- ScZrZn₃, film, in (010) orientation,, roughly 13 angstroms thick, using the ordered phase's crystallographic axes, outermost scandium atoms replaced by erbium: WC net spin moment 0.48 μ_B/atom